DFT results

With LDA, we obtain for a neutral germanium vacancy (VGe) (site 2 of 2) in CGeSi$_{2}$ (Pmc2$_{1}$) (32-atom supercell, elemental reference states) (remark: doubtful: it includes the strain energy of another functional's geometry) a ΔE$_{f}$ of 0.71 eV.
Calculations on the Ag$_{4}$NiSc$_{5}$ (110) surface (P4/mmm) (6.9-Å-thick slab) with r²SCAN yield a γ$_{surf}$ of 1.24 J/m2.
Calculations on the O$_{3}$ScY (001) surface (Pnma) (5.4-Å-thick slab) with HSE12 yield a calculated lowest direct bandgap of 5.260 eV.
With Stillinger-Weber (force field), we obtain for Hg2CdSSeTe (Imm2, orthorhombic) an enthalpy of mixing ΔH$_{mix}$ from the Imm2 end members Cd$_{3}$SSeTe and Hg$_{3}$SSeTe of -17.5 meV atom⁻¹.